With r2SCAN, we obtain for phosphorus replacing a dangling-bond silicon atom back-bonded to three silicon atoms close to the Si(001)–Al2O3 interface (0.6 Å deep in Si, interface 2, bottom Si(001)/Al2O3 interface) (remark: one site in one model; not checked against measurements) a passivation reaction energy (negative if exothermic) exchanging atoms with black P and Si (Fermi level at mid-gap of Si) of -1.44 eV.